Simulation summary

LaMoO3 in Pnma, temperature: 300, grain: 50
functional: r²SCAN+U
four-phonon contribution to the total scattering rate of heat-carrying phonons at room temperature (BTE, r2SCAN+U): 8.3 %
Λ$_{50}$ (r2SCAN+U phonon BTE, 300 K): 46.4 nm
normalised phonon thermal conductivity κ$_{ph}$/κ$_{ph}$,bulk at grain size d = 50 nm and T = 300 K (r2SCAN+U): 57.9 %

K$_2$CeMnO$_4$ (potassium cerium manganese oxide) in P2/c, no. 13, temperature: 300
functional: r²SCAN+U
four-phonon contribution to the total scattering rate of heat-carrying phonons at room temperature (BTE, r2SCAN+U): 12.4 %
Λ$_{50}$ (r2SCAN+U phonon BTE, 300 K): 12.2 nm

TiNb$_3$O$_6$ (titanium niobium oxide) in R$\bar{3}$, no. 148
functional: r²SCAN+U
four-phonon contribution to the total scattering rate of heat-carrying phonons at room temperature (BTE, r2SCAN+U): 2.7 %

CuGaTeO$_6$ in P4$_2$nm, no. 102, temperature: 300
functional: r²SCAN+U
four-phonon contribution to the total scattering rate of heat-carrying phonons at room temperature (BTE, r2SCAN+U): 3.8 %
Λ$_{50}$ (r2SCAN+U phonon BTE, 300 K): 87.0 nm

wolframite-type GaTaO4 in P2/c
functional: r²SCAN+U
four-phonon contribution to the total scattering rate of heat-carrying phonons at room temperature (BTE, r2SCAN+U): 3.5 %
normalised phonon thermal conductivity κ$_{ph}$/κ$_{ph}$,bulk at grain size d = 50 nm and T = 300 K (r2SCAN+U): 55.2 %

Ni$_7$O$_8$ (nickel oxide) in Fm$\bar{3}$m, no. 225, temperature: 300
functional: r²SCAN+U
four-phonon contribution to the total scattering rate of heat-carrying phonons at room temperature (BTE, r2SCAN+U): 3.6 %
Λ$_{50}$ (r2SCAN+U phonon BTE, 300 K): 103.7 nm

Mn$_2$Ge$_3$O$_8$ in P4$_3$32, no. 212, temperature: 300
functional: r²SCAN+U
four-phonon contribution to the total scattering rate of heat-carrying phonons at room temperature (BTE, r2SCAN+U): 3.1 %
Λ$_{50}$ (r2SCAN+U phonon BTE, 300 K): 96.9 nm

Mg$_2$Sn$_3$O$_8$ (magnesium tin oxide) in P6$_3$mc, no. 186
functional: r²SCAN+U
four-phonon contribution to the total scattering rate of heat-carrying phonons at room temperature (BTE, r2SCAN+U): 3.0 %

MgNi2F6 in P42/mnm, temperature: 300
functional: r²SCAN+U
four-phonon contribution to the total scattering rate of heat-carrying phonons at room temperature (BTE, r2SCAN+U): 7.5 %
Λ$_{50}$ (r2SCAN+U phonon BTE, 300 K): 29.1 nm

MgMn$_2$Ga$_2$O$_8$ (magnesium manganese gallium oxide) in Imm2, no. 44, temperature: 300
functional: r²SCAN+U
four-phonon contribution to the total scattering rate of heat-carrying phonons at room temperature (BTE, r2SCAN+U): 2.4 %
Λ$_{50}$ (r2SCAN+U phonon BTE, 300 K): 123.4 nm

Rh$_2$TeO$_6$ in Pnnm, no. 58
functional: r²SCAN+U
four-phonon contribution to the total scattering rate of heat-carrying phonons at room temperature (BTE, r2SCAN+U): 3.0 %

Al$_2$VO$_5$ (aluminum vanadium oxide) in C2/c, no. 15, temperature: 300
functional: r²SCAN+U
four-phonon contribution to the total scattering rate of heat-carrying phonons at room temperature (BTE, r2SCAN+U): 3.8 %
Λ$_{50}$ (r2SCAN+U phonon BTE, 300 K): 43.9 nm